ordered Na0.5Li1.5SrO2 (No. 8) was studied in B3PW91 (remark: doubtful: it includes the strain energy of another functional's geometry), where its energy of mixing from Na2SrO2 and Li2SrO2 in the P-3m1 structure equals 21.55 meV/atom.